Simulation summary

thermal ALD of Mo on Mo(110) from Mo((CH3)3CN)2Cl2, then CH3CH2I, then H2 (doses: 10 Pa for 2 s then 100 Pa for 10 s then 100 Pa for 10 s, with 5 s purges) was studied in a mean-field microkinetic model on r2SCAN+rVV10//rev-vdW-DF2 (worse than guessing on published processes) (remark: this model missed its lab check; the model has no sink for the precursor's carbon, so any that stays limits growth; no growth of Mo, with solid MoC favoured; that may be false, as this functional puts deposition too far uphill; not yet steady), where its net Mo atom uptake per ALD cycle at 300 °C equals 0.00 atoms/nm² and its net Mo atom uptake per ALD cycle at 400 °C equals 0.036 atoms/nm². the thermal ALD cycle Mo(C$_{6}$H$_{6}$)$_{2}$ → purge → SiHCl$_{3}$ → purge → H$_{2}$ → purge for Mo$_{3}$Si on the Si-terminated (110) surface of Mo$_{3}$Si (doses: 10 Pa for 2 s then 100 Pa for 10 s then 100 Pa for 10 s, with 5 s purges) was studied in a mean-field microkinetic model on RPBE//rev-vdW-DF2 (worse than guessing on published processes) (remark: this model missed its lab check; the model has no sink for the precursor's carbon, so any that stays limits growth; some by-products' volatility is assumed; no growth of Mo3Si; that may be false, as this functional puts deposition too far uphill; not yet steady), where its net Mo atom uptake per ALD cycle at 100 °C equals 0.00 atoms/nm² and its net Si atom uptake per ALD cycle at 100 °C equals 0.00 atoms/nm².